First-principles data

A Zn atom (bonded to 4 O; 3.62 Å from the defect) at an O vacancy (charge 0; the missing O was bonded to 2 Ga and 2 Zn; nearest metals Ga at 1.4 Å, Zn at 1.6 Å, Zn at 2.3 Å, Ga at 2.4 Å and Zn at 3.5 Å) in amorphous form of InGaZnO4 was studied in r2SCAN meta-GGA (remark: not checked against measurements; a learned potential made the glass; with the core hole its sign may differ), where its Zn 1s XPS binding energy shift (initial-state approximation) referenced to the mean of all Zn sites in the defect-free film equals -0.08 eV and its initial-state Zn 1s core-level binding energy shift relative to the same atom in the defect-free structure equals -0.09 eV.